Simulation summary

formula  method  migration barrier [eV]  trap's binding energy [eV]  log10 of the apparent Sieverts' constant in mol/(m³ Pa^½)  log10 of the permeability in mol/(m s Pa^½)
hydrogen at 250 °C in copper with 10 ppm added titanium  Ours   (LDA)  0.406  0.118  -2.10  -12.30